Computed values

211 MAX phase Ta₂AlC / r2SCAN meta-GGA / near-Fermi-level density of states (DOS, window half-width ≈ 0.2 eV) 0.306 states/eV per atom
Sc2FeC2 in C2/m, (010) surface, 9.2 Å film / r2SCAN meta-GGA / net magnetization 0.46 μB per atom